Ba₅Pd₂Ag (I4/mcm) by DFT (r2SCAN) => small-sphere absorption in water over the 400–700 nm range 32 μm²/μm³, small-sphere absorption in water over the 700–1350 nm range 7.7 μm²/μm³